Computed values

* Ir₈V, (110) thin film, ~11 Å thick ({100} of the parent cubic lattice), outermost Ir replaced by Rh: LDA N(E) within ~0.2 eV of EF 1.164 states/eV per atom
* hexagonal ordered Hf₀.₅Zr₀.₅N (112̄0) (P6₃/mmc, hexagonal), 6.3 Å thick film: HSE N(E) within ~0.2 eV of EF 0.143 states/eV per atom
* cubic GaNiCoHf (110) (F4̄3m, cubic), 6.3 Å thick film: r2SCAN+rVV10 N(E) within ~0.2 eV of EF 0.403 states/eV per atom, degree of spin polarisation around EF -3.23 %, largest local spin magnetic moment μ_spin 1.464 μ_B
* hexagonal AlNbTi (101̄0) (P6₃/mmc, hexagonal), 7.9 Å thick film: r²SCAN (remark: doubtful) N(E) within ~0.2 eV of EF 0.907 states/eV per atom
* tetragonal Ni₂Mn (001) (I4₁/amd, tetragonal), 21.5 Å thick film: r²SCAN N(E) within ~0.2 eV of EF 0.598 states/eV per atom, degree of spin polarisation around EF -40.90 %, largest local spin magnetic moment μ_spin 3.960 μ_B
* tetragonal Ga₄YSr (100) (I4̄m2, tetragonal), 4.2 Å thick film: GGA-PBEsol N(E) within ~0.2 eV of EF 0.666 states/eV per atom
* tetragonal NiSrGe₃ (I4mm, tetragonal): r²SCAN N(E) within ~0.2 eV of EF 0.326 states/eV per atom
* Sc5SiS5 (C2/m), (100) surface, 16.5 Å film: GGA-PBEsol N(E) within ~0.2 eV of EF 0.297 states/eV per atom
* Co2PtSi2 (P4/mbm): HSE N(E) within ~0.2 eV of EF 0.411 states/eV per atom
* Ba2PtAuAl4, (010) film, about 8 Å thick (on the ordered crystal's own axes), with In for the outermost Al: r²SCAN N(E) within ~0.2 eV of EF 0.693 states/eV per atom
* trigonal Ni₂PtCoSi₅ (112̄0) (P3m1, trigonal), 7.5 Å thick film: r²SCAN N(E) within ~0.2 eV of EF 0.423 states/eV per atom
* Y5Bi4Se (I4/m), (100) surface, 9.7 Å film: vdW-DF-cx (remark: doubtful) N(E) within ~0.2 eV of EF 0.402 states/eV per atom